Compound; Symmetry; Method; Result
TeSeO; P21/m, #11; r2SCAN+rVV10; "O NQCC (absolute value) 6.87 MHz; highest O NQR frequency 1.99 MHz"
SrLaAu; Cmcm, #63; r²SCAN; "La NQCC (absolute value) 60.3 MHz; highest La NQR frequency 11.6 MHz"
ScInO; R-3m, #166; r²SCAN; "In NQCC (absolute value) 310 MHz; highest In NQR frequency 51.7 MHz; principal component of the electric field gradient at the oxygen site -0.96 ×10²¹ V/m²; EFG asymmetry parameter η at the O site 0.00; O NQCC (absolute value) 0.594 MHz; highest O NQR frequency 0.178 MHz"
Ca6Cu2N; P21/c, #14; r²SCAN; "N NQCC (absolute value) 0.246 MHz; highest N NQR frequency 0.234 MHz"
Ca2CuO2Cl2; I4/mmm; r2SCAN+U; "Cu NQCC (absolute value) 49.4 MHz; highest Cu NQR frequency 24.7 MHz; principal component of the electric field gradient at the oxygen site 8.48 ×10²¹ V/m²; EFG asymmetry parameter η at the O site 0.25; O NQCC (absolute value) 5.25 MHz; highest O NQR frequency 1.56 MHz"
MnSc2CrO6; P21/c, #14; r2SCAN+U; "Mn NQCC (absolute value) 10.5 MHz; highest Mn NQR frequency 3.09 MHz; principal component of the electric field gradient at the scandium site 5.18 ×10²¹ V/m²; EFG asymmetry parameter η at the Sc site 0.63; Sc NQCC (absolute value) 27.5 MHz; highest Sc NQR frequency 5.65 MHz"
Na2Co(AsO4)(CO3); P21/m, #11; r2SCAN+U; "Co NQCC (absolute value) 17.8 MHz; highest Co NQR frequency 3.80 MHz; principal component of the electric field gradient at the carbon site 2.80 ×10²¹ V/m²; EFG asymmetry parameter η at the C site 0.45; principal component of the electric field gradient at the arsenic site -1.63 ×10²¹ V/m²; EFG asymmetry parameter η at the As site 0.89"
CuNiSnO4; Imma, #74; r2SCAN+U; "Ni NQCC (absolute value) 9.04 MHz; highest Ni NQR frequency 4.53 MHz; principal component of the electric field gradient at the tin site 8.94 ×10²¹ V/m²; EFG asymmetry parameter η at the Sn site 0.91"
Cu3MgCo4O12; Im-3, #204; r2SCAN+U; "Mg NQCC (absolute value) 0.295 MHz; highest Mg NQR frequency 0.088 MHz; principal component of the electric field gradient at the cobalt site -1.03 ×10²¹ V/m²; EFG asymmetry parameter η at the Co site 0.50; Co NQCC (absolute value) 10.5 MHz; highest Co NQR frequency 2.19 MHz"
MgRuSn4; I4/mcm, #140; r²SCAN; "Ru NQCC (absolute value) 8.02 MHz; highest Ru NQR frequency 2.41 MHz; principal component of the electric field gradient at the tin site -8.94 ×10²¹ V/m²; EFG asymmetry parameter η at the Sn site 0.70"
Ca2Cu2HfS5; C2/m, #12; r²SCAN; "Cu NQCC (absolute value) 11.6 MHz; highest Cu NQR frequency 5.97 MHz; principal component of the electric field gradient at the hafnium site -17.0 ×10²¹ V/m²; EFG asymmetry parameter η at the Hf site 0.28; Hf NQCC (absolute value) 1388 MHz; highest Hf NQR frequency 295 MHz"
Y2RhPd; P4/mmm, #123; r²SCAN; "Pd NQCC (absolute value) 11.8 MHz; highest Pd NQR frequency 3.54 MHz"